Simulation summary

PBE predicts that TaNbCo₄ (F-43m, no. 216) (+1% uniaxial strain along [001]) has a density of states within about 0.2 eV of the Fermi level of 1.530 states/eV per atom, a spin polarisation near the Fermi level of -11.73 %, a largest spin moment on one atom of 0.261 μB, an energy relative to the unstrained cell of 0.966 meV/atom and a uniaxial stress, positive in tension of 2.541 GPa. In experiments on unstrained SnO2 (rutile, P42/mnm), the band gap is 3.7 eV. PBE gives rutile SnO₂ (P4₂/mnm, no. 136) (+1% biaxial strain in the (001) plane) a calculated band gap of 0.88 eV. In experiments on Sn3N4 (γ, spinel, Fd-3m), the shear modulus is 64 GPa (nanoindentation). r2SCAN predicts that beta-Sn₃N₄ has a shear modulus (Hill average) of 38.41 GPa, a Young's modulus (Hill average) of 104.6 GPa, an elastic constant C11 of 165.7 GPa, an elastic constant C12 of 113.0 GPa and an elastic constant C13 of 78.02 GPa. MACE-MPA-0+D3(BJ) (machine-learned potential) predicts that AlB₅N₆ (Amm2, no. 38) has a formation energy of -1.10 eV/atom. GFN1-xTB (tight binding) predicts that Pb₄TeSe₃ (Pm-3m, no. 221) (-2.4% uniaxial strain along [111]) (remark: without LO-TO splitting) has a highest zone-center phonon of 114 cm-1. MACE-MPA-0 (machine-learned potential) gives FeB-type TiSi (Pnma, no. 62) (-2% uniaxial strain along [100]) a volume of 14.6 Å³/atom. PBEsol predicts that ScLi₂ (I4/mmm, no. 139) (on the lattice of ScAg2) has a lowest optical phonon at the zone centre (negative if imaginary) of 284.9 cm⁻¹. PBEsol gives SnSi₂O₆ (C222, no. 21) (+1% uniaxial strain along [010]) an energy relative to the unstrained cell of 0.215 meV/atom and a uniaxial stress, positive in tension of 0.481 GPa.